r2SCAN gives La3CaGe2 [Pmc21, #26] an EFG Vzz (Ca) of -0.26 ×10²¹ V/m², an electric field gradient asymmetry η at the calcium nucleus of 0.55, a magnitude of CQ(Ca) of 0.261 MHz and a highest-frequency Ca NQR line of 0.054 MHz. r2SCAN+rVV10 predicts that LaLiSb2 [P4/nmm, #129] has a DOS at EF with SOC of 0.20 per eV per atom.